Computed values

A Cu substitutional on Ge (CuGe) in rutile germania (charge -2, spin 1/2, about C2h symmetry, nucleus: Ge with 6 O at 1.80 to 1.93 Å, 2.83 Å from the atom with the most spin, mean of 2 alike) was studied in r²SCAN on HSE06 geometries (remark: the isotropic part lacks core polarization), where its isotropic ⁷³Ge hyperfine coupling a equals 3.86 MHz and its axial ⁷³Ge hyperfine coupling b (A∥ = a + 2b) equals 0.11 MHz.